First-principles data

With DFT-r2SCAN, we obtain for an In atom (with a share of the trapped electrons; neighbours O at 2.17, 2.24, 2.26, 2.26 and 2.49 Å; nearest metal In at 2.95 Å; 4.81 Å from the defect) at an O vacancy holding one H (charge -1; as H on metal; the missing O was bonded to 2 In and 1 Ga; nearest metals Ga at 1.6 Å, In at 2.1 Å, In at 2.7 Å, Ga at 3.5 Å and Ga at 3.6 Å) in a-InGaZnO4 model prepared by cooling at 270 K/ps (remark: not checked against measurements; a learned potential made the glass; it may ionize in a larger cell; metals trap two of the electrons, and in HSE06 such forms are almost never as stable as charge +1; without the cell's charged background, about 0.2 eV higher per unit of positive charge; with the core hole its sign may differ) an initial-state In 1s binding-energy shift (relative to its element's mean in the defect-free film) of 0.43 eV and an initial-state In 1s binding-energy shift (relative to the same atom without the defect) of -0.05 eV. Calculations on W(NtBu)2(NMe2)2 adsorbed on bare NiSi(010), in the setting Pnma, whose b is the shortest axis (coverage 0.44 per nm², intact) with r2SCAN+rVV10 (remark: not checked against measurements; partly dissociated, with a bond stretched by over 18%; the thin slab distorts; the surface is metastable, as it has a lower form) yield an adsorption energy (negative if bound) of -3.80 eV. With DFT-r2SCAN, we obtain for oxygen vacancy near the a-Al2O3/a-InGa3Zn2O8 interface (1.1 Å into the amorphous InGa3Zn2O8 from interface 1, total charge +2, reaction: H in the O vacancy + H on a nearby anion → the vacancy + H2) (remark: one path at one site in one model; the reactants have a lower arrangement; only H's modes are counted; not checked against measurements) a zero-point correction to the forward barrier (with hydrogen) of -0.100 eV, a zero-point correction to the forward barrier (with deuterium) of -0.071 eV, a zero-point correction to the reverse barrier (with hydrogen) of 0.025 eV, a zero-point correction to the reverse barrier (with deuterium) of 0.018 eV, a zero-point correction to the reaction energy (with hydrogen) of -0.125 eV and a zero-point correction to the reaction energy (with deuterium) of -0.089 eV. With rev-vdW-DF2//r2SCAN+rVV10, we obtain for the etch step (*CH2)(*O)2SiF + H(g) → (*O)2SiF• + *CH3 (H• breaking the Si-C back bond, from the C side; CH2 in place of one of the site's O neighbours) on OH-terminated α-cristobalite SiO2(101) (4.9 single silanols/nm²) (simulation cell with a 1.63 nm² cross-section parallel to the surface) (remark: not checked against measurements; the product probably lies well above its usual form) a reaction energy (from the separated reactants to the product) of -0.03 eV. Calculations on the gas-phase dissociation MoO2Cl(NMe2)⁺ → MoO2Cl⁺ + NMe2 with ωB97M-V//ωB97X-D3(BJ) (remark: not checked against measurements) yield a dissociation energy at 0 K of 3.90 eV. Calculations on the reaction Hf(NMe2)4 → C8H23HfN4* + H* (by C-H scission; Hf(NMe2)4 = tetrakis(dimethylamido)hafnium) at a full inhibitor layer of (dimethylamino)trimethylsilane (bound by SiMe3(NMe2) → SiC5H14N* + ½ H2; 2.0 per nm²), less one molecule per cell, on clean Mo(110) (cell footprint 1.54 nm²) with rev-vdW-DF2//r2SCAN+rVV10 (remark: not checked against measurements) yield a reaction energy (from the separated reactants to the adsorbed products) of -2.37 eV. Calculations on a surface O atom (bonded to 3 Hf; 3.9 Å below the adsorbate-free surface's top heavy atom) beside reacted Si(nPr)Cl3 (split into C3H7Cl2Si (on O) and Cl (on Hf)) on amorphous HfO2 bearing 6.7 OH groups per square nanometer (adsorption density 0.84 nm⁻²) with HSE06 ΔSCF on r2SCAN+rVV10 geometries (remark: its lab check passed, but had no case like this; one small patch, and a learned potential made the glass; other products may be lower) yield a core-level O 1s binding energy (from the vacuum level of the adsorbate-free surface, calibrated to one measured line) of 534.16 eV and a core-level O 1s binding-energy shift (relative to the substrate's own line) of -0.19 eV. Calculations on a free-standing ZrO2 slab (parent phase: polar orthorhombic Pca21, orientation: (001), cation layers: 2) (polar axis [001], adsorbed F⁻ on the + face and O → F on the − face, 1 each per 27 Å², faces named by the polarization before relaxation) with PBEsol on r2SCAN+rVV10 geometries (remark: not checked against measurements; the film left that phase as it relaxed, and what it became depends on the search) yield an excess energy per surface area (mean of both faces, relative to the crystal and free HF and H2O at 0 K) of 0.732 J/m², an energy relative to the bulk monoclinic (P21/c) phase and free HF and H2O at 0 K of 662.5 meV per cation and a vacuum level at the polarization's positive face minus that at its negative face of 0.81 eV. With r2SCAN-D4//ωB97X-D3(BJ), we obtain for ReO2F3 → ReOF3 + O (gas phase) (remark: not checked against measurements) a bond dissociation energy at 0 K of 6.16 eV. With RPBE//rev-vdW-DF2, we obtain for the reaction CH3C(N)NC(CH2)O* → CH3C(N)NC(CH)O* + H* on Cu(111) (remark: not checked against measurements) a reaction energy (each species adsorbed separately) of 0.83 eV. Calculations on the aqueous conversion of [MoO(OH)2(H2O)3]⁺ (distorted octahedral, doublet) to [MoO(OH)2(H2O)2]⁺ (square pyramidal, doublet) (balanced by liquid water) with ωB97M-V/SMD//B3LYP-D4 with no outer waters (remark: not checked against measurements) yield a standard Gibbs energy change at 25 °C of 10.9 kJ/mol. With transition-state theory on HSE06-D3(BJ)//r2SCAN+rVV10, we obtain for dimethylbis(methylcyclopentadienyl)hafnium adsorbed on β-Si3N4(0001) with surface group densities of 6.0 nm⁻² (OH) and 6.0 nm⁻² (NH) (cell footprint 1.50 nm²) (remark: not checked against measurements; the slab has a lower form) a Arrhenius activation energy of molecular desorption (250 °C) of 0.73 eV, a log10 of the rate constant of molecular desorption in s⁻¹ (150 °C) of 9.2, a log10 of the rate constant of molecular desorption in s⁻¹ (250 °C) of 10.9, a log10 of the rate constant of molecular desorption in s⁻¹ (350 °C) of 12.0 and a log10 of the rate constant of molecular desorption in s⁻¹ (450 °C) of 12.8. Calculations on RuO4* → RuO3* + O* on Ru(0001) precovered with 5.9 O/nm² (1.02 nm² of surface per periodic cell) with harmonic transition-state theory on r2SCAN+rVV10//rev-vdW-DF2 (remark: the same calculation in rev-vdW-DF2 missed its lab check on clean surfaces' barriers; a bond is so stretched that an adsorbate may be little more than its pieces; an adsorbed state may be short-lived; a ligand has nearly left the adsorbed molecule; no saddle was found on the path; may be too fast, as any rise to the separated fragments isn't counted) yield a log10 of the forward rate constant in s⁻¹ (200 °C) of 12.9, a log10 of the forward rate constant in s⁻¹ (300 °C) of 13.0 and a log10 of the forward rate constant in s⁻¹ (400 °C) of 13.1. With r2SCAN+rVV10, we obtain for the etch step (*Si)2(*SiF)SiF + HF(g) → (*Si)(*SiF)SiF2 + *SiH (HF breaking the Si-Si back bond; doped with As; As in place of a subsurface Si, two bonds from the site) on Si(100)-(2×1), with one F on each dimer atom (1.18 nm² cell) (remark: a state is metallic, and so sensitive to the k-mesh) a change in the cell's outward dipole (at the transition state, from the surface before the step) of 0.03 e Å, a Hirshfeld charge of the reacting F atom (at the transition state) of -0.06 e and a Hirshfeld charge of the reacting H atom (at the transition state) of 0.10 e. Calculations on a rocksalt-structured MgO/BeO superlattice with (001) interfaces (repeat unit of 1 then 1 cation layers, unstressed, symmetry P21, pseudocubic cell with b ≥ a) with DFT (LDA) (remark: the same calculation in PBEsol on the r2SCAN+rVV10 structure missed its lab check; the rock-salt cell is probably only metastable) yield an optical permittivity along a of 3.01, an optical permittivity along b of 3.06 and an optical permittivity along c of 3.09. Calculations on wurtzite AlN with Mg on 8.33% of the cation sites and Ti on 8.33% of the cation sites ((0001) film at +3% biaxial strain, one quasi-random Al40Mg4Ti4N48 cell) with r2SCAN+rVV10 yield an effective coordination number of N of 3.9 and a mean bond length of N of 1.927 Å. With DFT-r2SCAN, we obtain for a regular Si-Si bond near the interface of SiO2 on Si0.5Ge0.5(001) strained to Si (1.6 Å into the Si0.5Ge0.5 from interface 1, total charge 0, reaction: Si-Si + H2 → Si-H + H-Si) (remark: one path at one site in one model; not checked against measurements) an energy of the transition state relative to the neutral site alone and H2 in the gas of 2.36 eV and an energy of the final state relative to the neutral site alone and H2 in the gas of 0.79 eV. Calculations on a H atom occupying an O lattice site in corundum (Al2O3) (q = -1, H displaced from the lattice site on relaxation, similar to a vacancy–interstitial complex) with DFT-r2SCAN yield a distance from H to O (the 3rd to 4th nearest O among the neighbors of H and of its starting site) of 2.18 Å, a stretching force constant between H and O (the 3rd to 4th nearest O among the neighbors of H and of its starting site) of 3.8 eV/Å², a distance from H to O (the 5th nearest O among the neighbors of H and of its starting site) of 2.26 Å, a stretching force constant between H and O (the 5th nearest O among the neighbors of H and of its starting site) of 3.3 eV/Å², a distance from H to Al (the 3rd nearest Al among the neighbors of H and of its starting site) of 2.53 Å and a stretching force constant between H and Al (the 3rd nearest Al among the neighbors of H and of its starting site) of -0.1 eV/Å². With RPBE, we obtain for Cl at the coincidence interface of Rh(111) with TiN(001) (one solute atom per 1.00 nm², matched at 16:11 surface cells, rotated by 4.3°, TiN strained by 2.4% and -0.8%) (remark: the same calculation in r2SCAN missed its lab check; an idealized interface, with no sites tried inside the TiN) a Rice-Wang change in the work of separation per solute atom (negative if embrittling) (solute on the Rh fracture surface) of -3.10 eV. Calculations on the initial uptake of bis(diethylamino)silane with no inhibitor on clean ruthenium (0001) versus OH-terminated amorphous SiO2 (4.1 OH/nm²) (precursor pressure at the surface 10 Pa) with transition-state theory on optB88-vdW//r2SCAN+rVV10 (no better than guessing on published processes) (remark: r2SCAN+rVV10 missed its lab check on sticking probabilities; first steps on ideal surfaces, not a film's selectivity; one patch of a glass that a learned potential made; the reference surface relaxed to a lower form; the slab has a lower form; this approach missed its lab check on selectivity; uptake on Ru(0001) may be too high) yield a log10 of the uptake rate on Ru(0001) over that on SiO2 (150 °C) of 0.0, a log10 of the uptake rate on Ru(0001) over that on SiO2 (250 °C) of 0.0 and a log10 of the uptake rate on Ru(0001) over that on SiO2 (350 °C) of 0.3. With r2SCAN+rVV10, we obtain for C2H4 adsorbed on Ir(111), with a quarter layer of O in fcc hollows (2×2) (coverage 0.98 per nm², intact) (remark: not checked against measurements) an adsorption energy (negative if bound) of -1.42 eV. With harmonic transition-state theory on rev-vdW-DF2, we obtain for the reaction SiH4* + Cl* → SiH3* + HCl* on Mo/Si-terminated tetragonal MoSi2(110) (remark: this method missed its lab check on barriers) a log10 of the forward rate constant in s⁻¹ (200 °C, per site at unit coverages) of 0.2, a log10 of the forward rate constant in s⁻¹ (300 °C, per site at unit coverages) of 2.4, a log10 of the forward rate constant in s⁻¹ (400 °C, per site at unit coverages) of 3.9 and a log10 of the backward rate constant in s⁻¹ (300 °C, per site at unit coverages) of 12.7. Calculations on an O atom (bonded to 1 In and 3 Zn; to 1 In and 4 Zn without the defect; 3.73 Å from the defect) at an O vacancy (charge +2; the missing O was bonded to 2 In and 1 Ga; nearest metals In at 2.2 Å, Ga at 2.7 Å, Zn at 2.7 Å, In at 2.7 Å and Zn at 3.0 Å) in amorphous oxide with a metal composition of In:Ga:Zn = 2:1:1 with LAK on r2SCAN geometries (remark: such values missed their lab check; a learned potential made the glass) yield a quadrupole coupling C_Q of ¹⁷O of 1.66 MHz. Calculations on TiN (Fm-3m) (in biaxial tension in (110), equal strains in the plane, free along its normal) with DFT-r2SCAN yield a biaxial modulus (at small strain) of 632 GPa.